{"formula": "amorphous InGaZnO4 of low density (4.75 g/cm³)", "case": "In atom (bonded to 5 O; 3.09 Å from the defect) at an O vacancy (charge 0; the missing O was bonded to 1 Ga and 2 Zn; nearest metals Ga at 1.5 Å, Zn at 1.7 Å, Zn at 2.8 Å, In at 3.1 Å and Ga at 3.6 Å)", "xc": "r2SCAN meta-GGA", "remark": "such values missed their lab check, which had only other elements; a learned potential made the glass", "quadrupole coupling constant C_Q of ¹¹⁵In [MHz]": -124, "asymmetry η_Q of the quadrupole coupling tensor": 0.66}